AlCuCoTi (space group #25) was studied in SevenNet-l3i5 (machine-learned potential), where its lowest q = 0 optical phonon frequency ν_opt (minus sign if imaginary) equals 76.85 1/cm.

Within SevenNet-0+D3(BJ) (machine-learned potential), InGaSeTe (space group P3m1) is found to have a cell volume per atom of 29.6 Å³ per atom.

Within PBEsol, Cd2Hg2SeTe3 (space group R3m) is found to have a calculated ε(lowest unoccupied) − ε(highest occupied) of 0.000 eV.

CuAu-ordered GaAlAs2 was studied in MACE-MPA-0 (machine-learned potential), where its cell volume per atom equals 23.6 Å³ per atom.

A neutral phosphorus vacancy in Ir2BaP2 (space group #139) (25-atom supercell) was studied in r2SCAN, where its DOS within ~0.4 eV of EF equals 0.406 states/eV per atom.

Within PET-OMat-S (machine-learned potential), AlIn3Pt2 (space group #65) is found to have a GH of 26.71 GPa, a Young's modulus (Voigt–Reuss–Hill average) of 73.00 GPa, a Poisson's ratio (Hill) of 0.367, a longitudinal wave speed cL in a polycrystal of 3.584 km/s, a shear sound speed (polycrystalline) of 1.645 km/s and a ΘD (elastic) of 198.9 K.

TaGaTe4 (space group #10) was studied in r2SCAN (remark: doubtful: it includes the strain energy of another functional's geometry), where its E_form equals -0.23 eV atom⁻¹.

A (1 0 0) slab of Al4GaP5 (space group #44) (7.7 Å thick) was studied in PBEsol, where its calculated lowest direct band-gap energy E_dir equals 1.323 eV.

Within LDA, the (110) surface of Ti2MoAl (space group Fm-3m) (8.9 Å film) is found to have a DOS within ~0.2 eV of EF of 1.031 states/eV per atom.

Within PBEsol, a (1 1 0) slab of beta-AlPt (17.3 Å thick) is found to have a work function φ of 4.82 eV.

A (1 0 0) slab of TiHfO4 (space group #119) (7.8 Å thick) was studied in PBE, where its ionization potential equals 6.81 eV.

A (1 0 0) slab of β-NaFeO2-type MgSiN2 (5.3 Å thick) was studied in PBEsol+D3 (remark: doubtful: it includes the strain energy of another functional's geometry), where its specific surface energy equals 2.30 J/m2.

Within PBEsol, trigonal ZrLi2F6 is found to have a cell length a of 4.967 Å, a unit-cell parameter c of 4.637 Å, a theoretical density of 3.672 g/cc, a mean distance to the closest neighbouring atom of 2.014 Å and a minimum distance between any two atoms of 2.013 Å. Experimentally, it has a = 4.973, c = 4.658 Å (hexagonal).

A (0001) slab of Mo3RbTe3 (space group #176) (11.4 Å thick) was studied in PBEsol, where its mean distance to the closest neighbouring atom equals 2.812 Å, its film thickness t from the outermost nuclear positions equals 9.345 Å and its minimum distance between any two atoms equals 2.455 Å.

Y3SeS2 (space group Immm) was studied in PET-MAD-S 1.6 (machine-learned potential), where its E_form equals -2.21 eV atom⁻¹.

Zr substituting for Hf in HfTa2C3 (space group I4/mmm) (1 in 5) was studied in r2SCAN, where its DOS within ~0.4 eV of EF equals 0.279 states/eV per atom.